We ran hybrid DFT (HSE06) on the Ni₂PtFe (100) surface [I4̄m2, no. 119] (5.4 Å slab) (remark: doubtful: it includes the strain energy of another functional's geometry) and found that its surface energy is 2.0 J/m2. We ran HSEsol on the LaBa₄O₅ (100) surface [I4, no. 79] (4.3 Å slab) and found that its density of states within about 0.2 eV of the Fermi level is 0.242 states/eV per atom. When Ge_{Ga} (site 2 of 6) in AlGa₆Sb₇ [Cm, no. 8] (sublattice concentration 1/18) is calculated with DFT (r2SCAN) (remark: doubtful), the substitution energy is 1.2 eV. When F_{O} (site 1 of 2) in TaLa₂NaO₆ [R3, no. 146] (sublattice concentration 1/24) is calculated with SevenNet-0 (machine-learned potential), the substitution energy is -0.1 eV. We ran HSEsol+SOC on SnNi₃Sc₄ [C2/m, no. 12] and found that its volume is 17 Å³/atom. We ran hybrid DFT (HSE06) on Ni_{Cd} in rock-salt CdO (sublattice concentration 1/16) (remark: doubtful: the average over energy may be far from the value at the Fermi level itself, and can even change the other way) and found that its density of states within about 0.4 eV of the Fermi level is 0.012 states/eV per atom. When the Ni₅Pd₂Fe (100) surface [I4/mmm, no. 139] (9.1 Å slab) is calculated with hybrid DFT (HSE06) (remark: doubtful: it includes the strain energy of another functional's geometry), the surface energy is 1.5 J/m2. When Sn₄Ge₆SiC [Cm, no. 8] is calculated with DFT-PBEsol, the formation energy is 0.2 eV/atom. We ran DFT-PBEsol on ZnCa₂NSb [P2₁/m, no. 11] and found that its elastic Debye temperature is 331.9 K. We ran DFT (LDA) on Mo₃V₄ [R3̄m, no. 166] and found that its density of states within about 0.4 eV of the Fermi level is 0.951 states/eV per atom. When Sb_{Se} (site 4 of 6) in Sn₄ZrS₄Se₆ [P3m1, no. 156] (sublattice concentration 1/18) is calculated with r²SCAN+D3(BJ) (remark: doubtful: the moment doesn't fit the electron count, so bands are partly filled on this k-mesh), the computed gap between filled and empty levels is 0.000 eV. When Hf2Co2Au [P4/mbm] is calculated with PET-OMat-S (machine-learned potential), the bulk modulus is 159 GPa. When Ru_{Rh}⁰ in Pt₆Rh₂Ru [C2/m, no. 12] (36-atom cell, chemical potentials of the pure elements) is calculated with DFT (r2SCAN), the formation energy is 0.1 eV. We ran DFT-PBEsol on a neutral N interstitial in WRu2Ni [P4/mmm] (32-atom cell, from the pure elements) and found that its formation energy is 0.7 eV. We ran DFT-PBEsol on IrMn₃ [Pm3̄m, no. 221] and found that its volume is 11 Å³/atom. When Cd_{Zn}⁰ in Zn₂CdSTe₂ [C222, no. 21] (24-atom cell, chemical potentials of the pure elements) is calculated with hybrid DFT (HSE06) (remark: doubtful: it includes the strain energy of another functional's geometry), the formation energy is 0.0 eV. When a (100) film of Pt2Pd2Sn (about 9 Å thick ({100} on the underlying tetragonal axes), with Cu for the outermost Pd) is calculated with hybrid DFT (HSE06), the work function is 4.8 eV. When Si_{Ge} (site 1 of 3) in MnCu₃La₂Ge₄ [C222, no. 21] (sublattice concentration 1/12) is calculated with DFT-PBEsol, the substitution energy is 0.0 eV. When a neutral S vacancy (4-fold site) in CoVS3 [P21/m] (30-atom cell) is calculated with DFT (r2SCAN), the density of states within about 0.4 eV of the Fermi level is 0.417 states/eV per atom, the spin polarisation near the Fermi level is 45.25 %, the net spin moment of the cell is 13.72 μB and the largest spin moment on one atom is 1.578 μB. When Al_{Ge} in TiGeO₄ [Cmmm, no. 65] (sublattice concentration 1/4) is calculated with r²SCAN+SOC, the substitution energy is -1.9 eV. We ran rMS-RPBEl on V_{Ni}⁰ in CuNiYMg [F4̄3m, no. 216] (32-atom cell, chemical potentials of the pure elements) (remark: doubtful: it includes the strain energy of another functional's geometry) and found that its formation energy is 0.4 eV. We ran HISS on the (100) surface of ScInN2 [Pmma] (11.3 Å film) and found that its computed smallest direct gap is 1.104 eV. When CuAgAsO₄ [I4̄, no. 82] is calculated with DFT-PBEsol, the volume is 13 Å³/atom. We ran evGW0@r²SCAN on AlGa₃In₂P₄Sb₂ [Cm, no. 8] and found that its computed band gap is 0.7 eV. We ran hybrid DFT (HSE06) on AgTeI [C2/m, no. 12] and found that its computed band gap is 1.2 eV. When Al_{In} (site 3 of 3) in In₅Sc₃ [Cmmm, no. 65] (sublattice concentration 1/20) is calculated with optPBE-vdW (remark: doubtful: it includes the strain energy of another functional's geometry), the substitution energy is 0.0 eV. When Zr_{Ga}⁰ in Ga₂Zr₅Sb [Fmmm, no. 69] (32-atom cell, chemical potentials of the pure elements) is calculated with vdW-DF2 (remark: doubtful: it includes the strain energy of another functional's geometry), the formation energy is 1.9 eV. When a neutral Ni vacancy (next to 8 Ni and 4 Sn) in Ni6InSn [P4/mmm] (32-atom cell) is calculated with DFT (r2SCAN), the density of states within about 0.4 eV of the Fermi level is 0.769 states/eV per atom, the spin polarisation near the Fermi level is -35.80 % and the largest spin moment on one atom is 0.299 μB. We ran DFT-PBEsol on the InCuAg₄ (112̄0) surface [P3m1, no. 156] (8.8 Å slab) and found that its surface energy is 0.9 J/m2. When LaHS2 [P21/m] is calculated with optB88-vdW, the computed smallest direct gap is 2.370 eV. When V_{As}⁰ (next to 2 Ga and 2 In) in GaIn₇P₆As₂ [Pm, no. 6] (32-atom supercell) is calculated with DFT (r2SCAN), the computed widest gap near the Fermi level is 0.345 eV and the computed gap between filled and empty levels is 0.000 eV. When TaIrRh [P63/mmc] is calculated with DFT-PBEsol, the density of states within about 0.4 eV of the Fermi level is 0.637 states/eV per atom.